First-principles data

Task: estimate the DFT (r2SCAN) result for the neutral point defect V_Mg (site 2 of 3) in monoclinic Mg5Rh6Bi (C2/m) (supercell size: 36 atoms).
Answer: mean radial shift ⟨Δr⟩ of the defect's first neighbours (negative if inward) -0.067 angstrom and greatest distance moved by any host atom 0.084 angstrom

Task: estimate the DFT (r2SCAN) result for the (110) surface of Rb2LaOsO6 (Fm-3m) (12.1 Å film).
Answer: E_surf 0.85 J/m^2

Q: What does hybrid DFT (HSE06) give for trigonal Cu2FeAlO4(11-20) (P-3m1) (7.0 Å slab) (remark: doubtful: it includes the strain energy of another functional's geometry)?
A: The E_surf is 1.06 J/m^2.

Q: What does DFT (PBEsol) give for Ba2Ag6As5 (I4/mmm)?
A: The DOS within ~0.4 eV of E_F is 0.261 states/eV per atom.